{"formula": "orthorhombic Ba2ZnGe3", "sg": "Fmmm, no. 69", "xc": "DFT (r2SCAN)", "states at the Fermi level [per eV per atom]": 0.47}
{"formula": "tetragonal ScHfFeRu", "sg": "P4mm, no. 99", "xc": "r2SCAN with spin–orbit coupling", "magnetic anisotropy constant [MJ/m³]": 0.60, "magnetic anisotropy energy [meV per magnetic atom]": 0.24}
{"formula": "orthorhombic Ho3In5", "sg": "Cmcm, no. 63", "xc": "DFT (r2SCAN)", "volume [Å³ per atom]": 25.2}
{"formula": "cubic TlPdCl3", "sg": "Pm-3m, no. 221", "xc": "DFT (r2SCAN)", "sizes of spin moments (with spin-orbit coupling, Pd) [μB]": 0.74}